Calculated properties

NaWO2(AsO4) (Pna21) by r2SCAN meta-GGA → formation energy -1.87 eV per atom
YCl (yttrium chloride) (R-3m) by r2SCAN+D4 → formation energy -1.81 eV per atom
Y-Pt-Al compound YPt2Al2 (P4/nmm) by r2SCAN meta-GGA → formation energy -1.21 eV per atom
Y-Pd-Zn compound Y2Pd5Zn5 (Pmmm) by r2SCAN meta-GGA → formation energy -0.69 eV per atom